{"compound": "tungsten aluminum oxide (WAlO4)", "space_group": "C2/m, No. 12", "system": "zinc replacing aluminum, x_Zn = 16.7%", "method": "OFR2", "remark": "doubtful", "computed widest band gap in the vicinity of the Fermi level [eV]": 0.586}
{"compound": "Rb2LiAs", "space_group": "Cmcm", "system": "(010) surface, 20.5 Å film", "method": "PBEsol", "ionization potential (IP) [eV]": 1.92}
{"compound": "TiV3In2 intermetallic", "space_group": "Amm2, No. 38", "method": "RPA@PBEsol", "remark": "doubtful: it includes the strain energy of another functional's geometry", "E_form [eV/atom]": -0.03}
{"compound": "indium silver telluride (InAg8Te6)", "space_group": "P1, No. 1", "system": "intermediate pair configuration", "method": "HSE06", "D(E) averaged from about 0.4 eV below to about 0.4 eV above EF [states/eV per atom]": 0.252}